At the r²SCAN level, a Ga atom (bonded to 5 O; 3.31 Å from the defect) at an O vacancy holding one H (charge -1; as H on metal; the missing O was bonded to 3 Ga; nearest metals Ga at 1.7 Å, Ga at 1.8 Å, Ga at 2.2 Å, Zn at 2.9 Å and Ga at 3.1 Å) in amorphous ternary oxide containing gallium and zinc in a mole ratio of 2 to 1 (remark: such values missed their lab check; a learned potential made the glass; metals trap two of the electrons) shows a ⁷¹Ga C_Q of 10.1 MHz and an asymmetry ηQ of the quadrupole coupling tensor of 0.89.

According to r²SCAN, a Ga atom (bonded to 4 O; 2.52 Å from the defect) at an O vacancy holding two H (charge +2; as one H on metal and a hydroxyl; the missing O was bonded to 3 Ga; nearest metals Ga at 1.8 Å, Ga at 2.1 Å, Ga at 2.1 Å, Ga at 3.1 Å and Ga at 3.6 Å) in amorphous ternary oxide containing indium and gallium in a mole ratio of 1 to 5 (remark: such values missed their lab check; a learned potential made the glass) has a ⁷¹Ga C_Q of -31.6 MHz and an asymmetry ηQ of the quadrupole coupling tensor of 0.71.

According to HSE06 on r2SCAN geometries, a Ga atom (bonded to 5 O; 3.52 Å from the defect) at interstitial H (charge -1; as H on metal; nearest metals Ga at 1.7 Å, In at 1.9 Å, Ga at 3.1 Å, Ga at 3.2 Å and In at 3.2 Å) in amorphous ternary oxide containing indium and gallium in a mole ratio of 1 to 2 (remark: such values missed their lab check; a learned potential made the glass; usually not the lowest form at this charge; includes a lasting rearrangement of the glass) has a ⁷¹Ga C_Q of -16.4 MHz.

According to r²SCAN, a Ga atom (with a share of the trapped electrons; neighbours O at 1.85, 1.97 and 2.00 Å; nearest metal Zn at 2.40 Å; 1.68 Å from the defect) at an O vacancy (charge 0; the missing O was bonded to 2 Ga and 1 Zn; nearest metals Zn at 1.4 Å, Ga at 1.7 Å, Ga at 3.0 Å, Ga at 3.1 Å and Ga at 3.4 Å) in amorphous ternary oxide containing gallium and zinc in a mole ratio of 1 to 1 (remark: such values missed their lab check; a learned potential made the glass) has a ⁷¹Ga C_Q of -29.7 MHz and an asymmetry ηQ of the quadrupole coupling tensor of 0.46.

According to r²SCAN, a Ga atom (bonded to 4 O; 3.93 Å from the defect) at an O vacancy holding one H (charge +1; as H on metal; the missing O was bonded to 1 In and 2 Ga; nearest metals Ga at 1.6 Å, In at 2.2 Å, Ga at 2.8 Å, In at 3.4 Å and Ga at 3.6 Å) in amorphous In-Ga oxide (In:Ga = 1:1) (remark: such values missed their lab check; a learned potential made the glass; includes a lasting rearrangement of the glass) has a ⁷¹Ga C_Q of 25.2 MHz and an asymmetry ηQ of the quadrupole coupling tensor of 0.85.

At the HSE06 on r2SCAN geometries level, a Ga atom (bonded to 4 O at 1.83 to 1.95 Å) (the 2nd highest in coupling of 3 such) in amorphous oxide with a metal composition of In:Ga:Zn = 1:4:1 (quenched sample no. 7, free of defects) (remark: such values missed their lab check; a learned potential made the glass) shows a ⁷¹Ga C_Q of 20.0 MHz.

At the r²SCAN level, a Ga atom (bonded to 4 O at 1.80 to 1.92 Å) in amorphous ternary oxide containing gallium and zinc in a mole ratio of 5 to 1 (quenched sample no. 6, free of defects) (remark: such values missed their lab check; a learned potential made the glass) shows a ⁷¹Ga C_Q of -28.4 MHz and an asymmetry ηQ of the quadrupole coupling tensor of 0.39.

At the r²SCAN level, a Ga atom (bonded to 4 O; 3.74 Å from the defect) at interstitial H (charge -1; as H on metal; nearest metals Zn at 1.7 Å, Zn at 1.7 Å, Zn at 2.6 Å, Ga at 2.7 Å and Zn at 2.7 Å) in amorphous ternary oxide containing gallium and zinc in a mole ratio of 1 to 2 (remark: such values missed their lab check; a learned potential made the glass; usually not the lowest form at this charge) shows a ⁷¹Ga C_Q of -7.3 MHz and an asymmetry ηQ of the quadrupole coupling tensor of 0.66.